[PBE+D3(BJ)] luzonite-type In0.25Ga0.75N (remark: doubtful: it includes the strain energy of another functional's geometry): E_mix (ref. GaN and InN, both F-43m) = 39.50 meV per atom